First-principles data

We ran PET-OMat-S (machine-learned potential) on Zn₅Be₃S₈ (P3m1) and found that its ΔE_f is -0.9 eV per atom. We ran HSE06+D3(BJ) on TiZrSSe3 (P3m1) and found that its ΔE_f is -1.3 eV per atom. We ran LDA on AlZnZr₂ (Pmmm) and found that its ΔE_f is -0.4 eV per atom. When Ti₅Rh₄Ru (P4/mmm) is calculated with PET-OMat-S (machine-learned potential), the ΔE_f is -0.7 eV per atom. When PtLaGeN (P4/nmm) is calculated with PET-OMat-S (machine-learned potential), the ΔE_f is -1.0 eV per atom. We ran WC on Ca6SeS5 (P-62m) (remark: doubtful: it includes the strain energy of another functional's geometry) and found that its ΔE_f is -2.1 eV per atom. We ran MACE-MPA-0 (machine-learned potential) on CaLaPdAu (Amm2) and found that its ΔE_f is -0.8 eV per atom. We ran HSE06 on NaIBr₂ (P6₃/mmc) and found that its ΔE_f is -1.0 eV per atom. When Li₆S₂Se (I4/mmm) is calculated with PBEsol, the ΔE_f is -1.3 eV per atom. When La₈SeO₃ (Cm) is calculated with PBEsol, the ΔE_f is -1.6 eV per atom. When PtPdCs₄H₄ (Cmmm) is calculated with PET-OMat-S (machine-learned potential), the ΔE_f is -0.3 eV per atom. We ran MACE-MPA-0 (machine-learned potential) on AlTiSe (P4/nmm) and found that its ΔE_f is -0.7 eV per atom. When GaSi₃C₃N (Pm) is calculated with LDA (remark: doubtful: it includes the strain energy of another functional's geometry), the ΔE_f is -0.4 eV per atom. When CuRu₄Ta₃ (Pmmm) is calculated with PET-MAD-S 1.6 (machine-learned potential), the ΔE_f is -0.4 eV per atom. When MgAgRbCl₄ (I4mm) is calculated with PBEsol, the ΔE_f is -1.4 eV per atom. We ran LDA on TiTaCuC (R3m) (remark: doubtful: it includes the strain energy of another functional's geometry) and found that its ΔE_f is -0.4 eV per atom.